Computed values

Crystal, Space group, Theory, Lowest zone-centre optic mode frequency (negative when imaginary) [1/cm]
tetragonal GaIn3Sb4, "P-4m2, #115", r²SCAN, 38.49